Calculated properties

monoclinic NbLiO₃ [#15]
functional: DFT-r2SCAN
electron effective mass m*: 4.40 mₑ

triclinic RbH₃S₂ [#2]
functional: r2SCAN+rVV10
electron effective mass m*: 0.38 mₑ

monoclinic InBeRbCl₄ [#11]
functional: r2SCAN+rVV10
electron effective mass m*: 2.10 mₑ

monoclinic ScK₂HCl₆ [#12]
functional: r2SCAN+rVV10
electron effective mass m*: 8.80 mₑ

hexagonal NiTlCl₃ [#194]
functional: r2SCAN+U
electron effective mass m*: 3.20 mₑ

monoclinic ZnCsCl₃ [#12]
functional: r2SCAN+rVV10
electron effective mass m*: 0.46 mₑ

triclinic C₁₀H₁₀N₂O [#2]
functional: r2SCAN+rVV10
electron effective mass m*: 5.00 mₑ

monoclinic C₈H₁₂CaN₂O₈ [#14]
functional: r2SCAN+rVV10
electron effective mass m*: 3.80 mₑ

rhombohedral Na₂SnB₂O₆ [#148]
functional: DFT-r2SCAN
electron effective mass m*: 0.52 mₑ

monoclinic Co₂Tl₃F₇ [#5]
functional: r2SCAN+U+rVV10
electron effective mass m*: 0.75 mₑ

triclinic C₁₆H₁₉NO [#2]
functional: r2SCAN+rVV10
electron effective mass m*: 9.10 mₑ

rhombohedral ReFeNa₂O₆ [#148]
functional: r2SCAN+U
electron effective mass m*: 1.30 mₑ

triclinic C₁₅H₁₁BrO₃S [#2]
functional: r2SCAN+rVV10
electron effective mass m*: 5.60 mₑ

monoclinic Tl₃NaCl₆ [#14]
functional: r2SCAN+rVV10
electron effective mass m*: 1.30 mₑ

Rb2Na2BaSb2 [R-3m]
functional: r2SCAN+rVV10
electron effective mass m*: 0.18 mₑ

3R-GaSe
functional: r2SCAN+rVV10
electron effective mass m*: 0.26 mₑ
experiment: GaSe (phase not stated): electron mass 1.6 m_e (along c)